First-principles data

reactant-side complex (gas-phase protolysis, W(OH)₂Br₃ + H₂O → W(OH)₃Br₂ + HBr), doublet state | ωB97X-D3(BJ) | W-Br internuclear distance for the bond broken in going from reactants to products 2.59 angstrom | MBO of the W–Br bond that breaks in the reaction 0.80 | H-O internuclear distance for the bond broken in going from reactants to products 0.97 angstrom | MBO of the H–O bond that breaks in the reaction 0.94 | r(W–O) for the bond made in the reaction 2.27 angstrom | Mayer bond order of the W–O bond formed in the reaction 0.36